Computed values

crystal & case & theory & remark & result \\
\hline
splitting of chemisorbed SiBr$_{3}$CH$_{3}$ into adsorbed SiBr$_{2}$CH$_{3}$ and a bromine adatom on Si-terminated C54-type TiSi$_{2}$(111) & - & RPBE//rev-vdW-DF2 & - & energy of the transition state relative to the gas-phase reactant 1.03 eV \\
non-crystalline In–Ga–Zn oxide with [In]:[Ga]:[Zn] = 3:1:2 & O atom (bonded to 1 In and 2 Ga at 1.85 to 2.06 Å), melt-quench model no. 3, without defects & r2SCAN & such values missed their lab check; a learned potential made the glass & quadrupole coupling C_Q of ¹⁷O 4.63 MHz; field-gradient asymmetry η 0.12 \\